r²SCAN run on amorphous phase of InGaZnO4 (270 K/ps quench), Zn atom (bonded to 3 O; to 4 O without the defect; 2.49 Å from the defect) at an O vacancy (charge 0; the missing O was bonded to 1 In, 1 Ga and 2 Zn; nearest metals Ga at 1.7 Å, In at 1.8 Å, Zn at 2.5 Å, Zn at 2.6 Å and Ga at 3.4 Å) (remark: such values missed their lab check; a learned potential made the glass) finished: ⁶⁷Zn C_Q = 47.7 MHz, η (EFG) = 0.67